## monoclinic K2NaNpO4 (P2/m)
r2SCAN results
magnitude of ms(Np) with SOC: 1.62 Bohr magnetons
total spin moment M_spin with spin–orbit coupling (SOC): 1.90 μB per formula unit

## trigonal AcPtSnO6 (P-31c)
r2SCAN results
magnitude of ms(Pt) with SOC: 0.22 Bohr magnetons
total spin moment M_spin with spin–orbit coupling (SOC): 0.67 μB per formula unit

## monoclinic K2CuPt2O6 (C2/m)
r2SCAN+U results
magnitude of ms(Cu) with SOC: 0.71 Bohr magnetons
total spin moment M_spin with spin–orbit coupling (SOC): 1.00 μB per formula unit

## orthorhombic TlCuNpSe3 (Cmcm)
r2SCAN+rVV10 results
magnitude of ms(Np) with SOC: 2.91 Bohr magnetons